[r²SCAN+U] O4 Ti1 V1 in P2_1: shear modulus = 100 GPa, E = 261 GPa
[G₀W₀@HSE06 with spin-orbit coupling] SrSn2Sb2As2 in R-3m, start: HSE06: classification margin from one-shot GW = 0.26 eV, E_inv (G0W0, negative for inverted bands) = -0.26 eV, lasting inversion energy from one-shot GW = -0.26 eV
[r²SCAN+rVV10] CdTe (cadmium telluride) in Pnma: formation energy = -0.44 eV atom⁻¹ [observed: CdTe (F-43m): formation enthalpy -92.5 kJ/mol (single crystal, 298 K)]
[r²SCAN+rVV10] S5 Sb1 Sc1 Sn1 in Pnma: crystallographic density Dx = 3.81 g cm⁻³, formation energy ΔEcp relative to the most competing phases = 58 meV per atom, cohesive energy Ec = 4.16 eV atom⁻¹
[r2SCAN meta-GGA] Cu3 Si3 Ti1 in Cmcm: total magnetic moment per atom = 0.00 μB per atom
[r2SCAN meta-GGA] Mg3 O5 Sr2 in C2/m: formation energy = -2.74 eV atom⁻¹
[HSE06 hybrid DFT] Bi1 Mn2 O3 Sc1 Sr1 in I4mm: theoretical Eg = 1.93 eV
[r²SCAN+rVV10] LaTaON2 (lanthanum tantalum oxynitride) in Ima2: crystallographic density Dx = 9.19 g cm⁻³, formation energy ΔEcp relative to the most competing phases = 42 meV per atom, cohesive energy Ec = 7.28 eV atom⁻¹
[r²SCAN+U] Lu2 O5 Ti1 in Pnma: formation energy = -3.74 eV atom⁻¹
[r²SCAN+rVV10] SrC3 in Pnnm: average volume per atom = 14.0 Å^3/atom
[r2SCAN meta-GGA] Cu2 In1 La1 O5 in P2_1/m: maximum atomic magnetic moment μ_max = 0.61 μB, spontaneous magnetization = 0.00 T, energetic preference for ferromagnetism over the lowest-lying alternative ordering = -21 meV per magnetic atom
[r2SCAN meta-GGA] LiScO2 in Pnma, (102) surface: E_surf = 1.20 J m⁻²
[r2SCAN meta-GGA] AgWOF5 in C2/c: average volume per atom = 15.0 Å^3/atom
[r2SCAN meta-GGA] Nb2 S4 V1 in Pnnm: average volume per atom = 17.3 Å^3/atom
[r²SCAN+U] Cr5 Nb2 O18 W2 in P-42_1m: spin polarisation of the current along its most favourable direction = 0.00 %, maximum altermagnetic spin splitting = 0.00 eV, mean altermagnetic spin-splitting energy ⟨ΔE⟩ = 0.000 eV, energy gain of the most stable altermagnetic configuration over the lowest non-altermagnetic one = -1.6 meV per magnetic atom
[r2SCAN meta-GGA] La2 Nb1 O5 in P4mm: maximum atomic magnetic moment μ_max = 0.18 μB, spontaneous magnetization = 0.00 T, absolute spin polarisation at the Fermi level = 0.00 %, energetic preference for ferromagnetism over the lowest-lying alternative ordering = -20 meV per magnetic atom
[r²SCAN+rVV10] MnS2 (manganese disulfide) in Pnnm, (101) surface plane: E_surf = 0.78 J m⁻²
[r²SCAN+U] CuFeO2 (cuprous ferrite) in I-4m2: incompressibility = 104 GPa [observed: CuFeO2 (delafossite): bulk modulus 156 GPa (powder, 3rd-order Birch-Murnaghan fit to 10 GPa, high-pressure XRD)]
[r²SCAN+rVV10] O7 Ru2 Si1 in I-4m2: maximum atomic magnetic moment μ_max = 0.72 μB, spontaneous magnetization = 0.00 T, energetic preference for ferromagnetism over the lowest-lying alternative ordering = -50 meV per magnetic atom
[r²SCAN+rVV10] Au1 Hg1 Te2 in P2_1/c: total magnetic moment per atom = 0.00 μB per atom
[r2SCAN meta-GGA] Mo1 O4 Ta1 in I4_1md: incompressibility = 232 GPa
[r2SCAN meta-GGA] Ba2 S5 Y2 in C2/m: theoretical minimum direct energy gap = 2.10 eV
[r²SCAN+rVV10] O1 S1 Si1 in I2_12_12_1: formation energy = -1.79 eV atom⁻¹
[r2SCAN meta-GGA] Co4 Ga3 Zn1 in Im-3m, (211) surface plane: E_surf = 1.97 J m⁻²